[r2SCAN-L] In1 Sb1 Sn1 in P3m1, trigonal: electronic density of states near the Fermi level (within about 0.4 eV) = 0.398 states/eV per atom
[HSE06] Cu2CrS4 in I-42m, sheet, 3 layers: conduction band minimum below the vacuum level = 4.80 eV
[PBEsol] MgCd2HgTe4 in P3m1: Debye temperature ΘD from the average sound velocity = 153.4 K
[PBEsol] O8 Sr3 Ta2 in R-3m, rhombohedral (remark: doubtful): directionally averaged hole effective mass (harmonic mean) = 2.148 m_0
[HSE06] Ge3 N8 Si3 in R3, rhombohedral, Ga_Ge defect, 1 of 6 replaced: computed width of the largest electronic gap close to EF = 4.069 eV, computed electronic gap between occupied and empty levels = 0.000 eV, cell spin magnetic moment = 1 μ_B, largest atomic spin magnetic moment = 0.223 μ_B
[PBEsol] La1 Mg2 in P63/mmc, hexagonal, Pb_Mg defect (site 1 of 2), 1 of 24 replaced: electronic density of states near the Fermi level (within about 0.4 eV) = 1.068 states/eV per atom
[optB86b-vdW] LaNi3GaB in P-31m: electronic density of states near the Fermi level (within about 0.4 eV) = 0.652 states/eV per atom
[LDA] rhombohedral Ba2BiTaO6, La_Ba defect, 1 of 8 replaced: cell spin magnetic moment = 0.997 μ_B, largest atomic spin magnetic moment = 0.270 μ_B
[PBEsol] C4 Nb1 Ta2 Ti1 in P4/mmm, tetragonal, Nb_Ta^{0} defect, 32 atoms per supercell, pure elements as reference: E_f = 0.16 eV
[r2SCAN+SOC] Hf2 S4 Te2 Zr1 in C2/m, monoclinic (remark: doubtful: it includes the strain energy of another functional's geometry): formation energy per atom = -1.54 eV atom⁻¹
[HISS] YRh2PdGa4 in R-3m, neutral Ga-on-Pd antisite, 32-atom cell: electronic density of states near the Fermi level (within about 0.4 eV) = 0.333 states/eV per atom
[sX-LDA] SrBi2O6 in P63/mcm, neutral O vacancy, 36-atom cell: computed width of the largest electronic gap close to EF = 0.807 eV, computed electronic gap between occupied and empty levels = 0.807 eV [observed: undoped SrBi2O6 (P-31m): optical gap 1.93 eV (diffuse reflectance)]
[PBEsol+SOC] Ce1 Cl1 Te1, (001)-oriented film, ≈8-Å-thick layer: work function Φ = 4.68 eV
[LDA] Ir2 Np1 Si2 in Cmme, orthorhombic, V_Si^{0} defect (4-fold site), 30-site supercell (remark: not the ground state): electronic density of states near the Fermi level (within about 0.4 eV) = 1.716 states/eV per atom, spin polarisation in the vicinity of the Fermi level = 70.32 %, cell spin magnetic moment = 19.61 μ_B, largest atomic spin magnetic moment = 3.269 μ_B
[HISS] Sc1 Zn6 Zr2, (10-10)-oriented film, approximately 13 Å in thickness, {11-20}-oriented with respect to the parent hexagonal axes: electronic density of states near the Fermi level (within about 0.2 eV) = 0.673 states/eV per atom
[HSE12s] As2 O3 in C2, monoclinic, freestanding sheet, 1 monolayer: computed direct band gap = 5.646 eV [observed: bulk As2 O3 (monoclinic, P21/c): band gap 4.0 eV]
[HSE06] WMoSeTe3 in P3m1, Bi substituting for Mo (site 1 of 2), 1 in 6: computed electronic gap between occupied and empty levels = 0.000 eV
[PBEsol] As1 Sc3 Te1 in P21/m, monoclinic, La_Sc defect (12-fold site), 1 of 18 replaced: ΔE_sub = -0.10 eV
[HISS] In1 K1 S1(001) slab in Cmcm, orthorhombic, film thickness 9.0 Å: computed band-gap energy = 1.63 eV
[r2SCAN] Fe6 Ge2 Mn3 Si1 in Immm, orthorhombic (remark: doubtful: it includes the strain energy of another functional's geometry): MnFe2Si–MnFe2Ge mixing energy (Fm-3m endmembers as reference) = 17.47 meV/atom
[r2SCAN] La2 Pt3 Zn2 in P21/m, monoclinic, Ga_Zn defect, 1 of 8 replaced: ΔE_sub = -0.35 eV
[LDA] Cd2 Cs3 Rb1 Sn2 Te8 in P222, orthorhombic: directionally averaged hole effective mass (harmonic mean) = 0.534 m_0
[HSE06] Au1 Hf2 Pd2(001) slab in Cmcm, orthorhombic, film thickness 9.7 Å: work function Φ = 4.19 eV
[r2SCAN+SOC] Ag6 Ba1 Ga8 Pd2 Sr3 in Fmm2, orthorhombic (remark: doubtful: it includes the strain energy of another functional's geometry): Ba2PdAg3Ga4–Sr2PdAg3Ga4 mixing energy (P-4m2 endmembers as reference) = 0.101 meV/atom
[WC] GaAlInN3 in Cc (remark: doubtful: it includes the strain energy of another functional's geometry): GaAl2N3–GaIn2N3 mixing energy (Cc endmembers as reference) = 11.62 meV/atom
[HISS] Ag9 Cu1(110) slab in C2/m, monoclinic, film thickness 11.2 Å: work function Φ = 4.03 eV
[r2SCAN] AlB2-type TiB2(10-11) slab in P6/mmm, hexagonal, film thickness 6.1 Å: work function Φ = 4.47 eV [observed: TiB2 (P6/mmm): work function 3.95 eV (probably effective work function, thermionic emission)]
[r2SCAN] WC-type NbN in P-6m2, hexagonal: electronic density of states near the Fermi level (within about 0.4 eV) = 0.122 states/eV per atom
[r2SCAN] Sr4Ca3Au2 in C2/m, (010) surface, 4.1 Å film: work function Φ = 2.48 eV
[r2SCAN] Fe4 Ni5 Pd4(100) slab in I4/m, tetragonal, film thickness 4.7 Å: electronic density of states near the Fermi level (within about 0.2 eV) = 0.546 states/eV per atom, largest atomic spin magnetic moment = 3.353 μ_B
[HSE06] Al1 Ni1 Ti2 in I4/mmm, tetragonal, Al_Ni^{0} defect, 32-site supercell: electronic density of states near the Fermi level (within about 0.4 eV) = 0.664 states/eV per atom
[PBEsol] W(311) slab in Pm-3n, cubic, film thickness 5.9 Å: electronic density of states near the Fermi level (within about 0.2 eV) = 0.935 states/eV per atom